Calculated properties

Calculations on SiH3Cl adsorbed on amorphous SiO2 with 4.1 OH per nm² (1.45 nm² cell) with r²SCAN+rVV10 (remark: not checked against measurements; one patch of a glass that a learned potential made; the slab has a lower form) yield a non-dissociative adsorption energy (negative if bound) of -0.55 eV.